Computed values

In3Ga3NAs5 (space group Pm), +1.6% uniaxial strain along [001], other dimensions held
functional: PBEsol
energy relative to the unstrained cell: 2.345 meV/atom
uniaxial stress, positive in tension: 2.084 GPa

Co3Ir3W2 (space group Amm2)
functional: PET-OMat-S (machine-learned potential)
shear modulus (Hill average): 157.3 GPa
Young's modulus (Hill average): 401.6 GPa
Poisson's ratio (Hill average): 0.276
longitudinal speed of sound in a polycrystal: 5.408 km/s
transverse speed of sound in a polycrystal: 3.008 km/s
elastic Debye temperature: 420.1 K